Computed values

| Crystal | Space group | Case | Functional | Remark | Result | observed |
|---|---|---|---|---|---|---|
| CoIrMn4Si2 | P-4m2 | - | DFT (r2SCAN) | doubtful | DOS near EF (about ±0.4 eV) 0.551 states/eV per atom; spin polarization near EF 39.63 %; largest local magnetic moment (spin contribution) 3.249 μB | - |
| cesium fluoborate | Pnma | (010) face, film thickness 8.7 Å | DFT-PBEsol | - | ionisation energy 8.33 eV | - |
| hexagonal GST147 | - | substitutional Al impurity at the Sb site (AlSb) (site 2 of 2), 1 out of 16 | DFT (r2SCAN) | - | theoretical largest energy gap near the Fermi level 0.501 eV; theoretical highest occupied to lowest unoccupied eigenvalue gap 0.501 eV | GeSb4Te7 (amorphous): optical gap 0.5 eV (film, optical transmission) |
| Ga2ZrSc2 | P4/mbm | - | DFT (LDA) | - | DOS near EF (about ±0.4 eV) 1.144 states/eV per atom | - |
| CrInSr3O6 | R-3c | substitutional Si impurity at the In site (SiIn), 1 out of 4 | DFT (r2SCAN) | not the ground state; doubtful: the moment doesn't fit the electron count, so bands are partly filled on this k-mesh | total magnetization of the cell 11.96 μB; largest local magnetic moment (spin contribution) 2.520 μB | - |
| ZnHg2CdTe4 | P1 | neutral antisite Cd on the Hg sublattice (CdHg) (site 1 of 2), calculated in a cell of 32 atoms | DFT (r2SCAN) | - | average outward displacement of the defect's nearest neighbors -0.007 Å; maximum host-atom displacement 0.009 Å | - |
| alpha-Ti | P63/mmc | - | WC | - | DOS near EF (about ±0.4 eV) 1.340 states/eV per atom | - |
| NiScSi3 | Cmmm | (100) face, film thickness 7.6 Å | DFT (r2SCAN) | - | mean nearest-neighbour (NN) spacing 2.357 Å; slab thickness d between the centres of the outermost atoms 6.008 Å; smallest interatomic separation 2.186 Å | - |
| AlIn4P2Sb3 | Cm | (010) face, film thickness 4.4 Å | hybrid DFT (HSE06) | - | surface energy per unit area 0.40 J m-2 | - |
| Co2Zr2Sc3 | C2/m | - | DFT-PBEsol | - | softest optical mode frequency at q = 0 (negative if unstable) 97.34 cm⁻¹ | - |
| Au4Fe15AlZr4 | R3m | - | DFT (r2SCAN) | - | DOS near EF (about ±0.4 eV) 0.677 states/eV per atom; spin polarization near EF -37.01 %; largest local magnetic moment (spin contribution) 2.674 μB | - |
| Al5Ni2Pt2Ru | P4mm | - | DFT-PBEsol | - | softest optical mode frequency at q = 0 (negative if unstable) 59.03 cm⁻¹ | - |
| cubic Ca2Sn | Fm-3m | - | BEEF-vdW | doubtful: it includes the strain energy of another functional's geometry | heat of formation -0.60 eV/atom | - |
| V2Nb2Zr3HfN8 | P1 | - | r2SCAN+rVV10 | - | DOS near EF (about ±0.4 eV) 0.260 states/eV per atom | - |
| PdPt2NiGe2 | P3m1 | (11-20) surface, 8.0 Å film | hybrid DFT (HSE06) | - | DOS near EF (about ±0.2 eV) 0.385 states/eV per atom | - |
| MnMgGe | - | (100)-cut slab, with a thickness of about 8 Å | DFT (LDA) | - | DOS near EF (about ±0.2 eV) 0.656 states/eV per atom; spin polarization near EF 0.84 %; largest local magnetic moment (spin contribution) 2.531 μB | - |